{"compound": "Sn6C5", "space_group": "C2/m", "method": "MS2", "remark": "doubtful: it includes the strain energy of another functional's geometry", "ΔHf [eV/atom]": 1.12}
{"compound": "Nd2Mn3FeGe4", "space_group": "P-4m2", "method": "GGA-PBE", "ΔHf [eV/atom]": -0.46}
{"compound": "InGa3Sb4", "space_group": "P3m1", "method": "PBEsol+D3(BJ)", "ΔHf [eV/atom]": -0.03}
{"compound": "HfZr2NbO8", "space_group": "P-4m2", "method": "SevenNet-l3i5 (machine-learned potential)", "ΔHf [eV/atom]": -3.09}
{"compound": "CaNi4O8", "space_group": "R-3m", "method": "GGA-PBEsol", "ΔHf [eV/atom]": -1.22}
{"compound": "Na2VNO6", "space_group": "R32", "method": "GGA-PBEsol", "ΔHf [eV/atom]": -1.44}
{"compound": "Mo6NiS8", "space_group": "R-3", "method": "GGA-PBEsol", "ΔHf [eV/atom]": -0.68}
{"compound": "WC-type MoN", "space_group": "P-6m2", "method": "GGA-PBEsol", "ΔHf [eV/atom]": -0.55, "experiment": "MoN (phase not stated): formation enthalpy -17 kcal/mol, or -0.369 eV/atom"}